First-principles data

Crystal	Symmetry	System	Method	Remark	Change of the net moment by a vacancy [μB]
BaCo2(AsO4)2 (BCAO)	R-3, no. 148	neutral V_O center	r2SCAN	-	0.00
yttrium hafnate pyrochlore	-	neutral V_Hf center	r2SCAN	-	2
In2TiO5	Pnma	neutral O vacancy	r2SCAN	unsure	0.00
RbGeS2	Pnma, no. 62	neutral V_S center	r2SCAN	-	0.00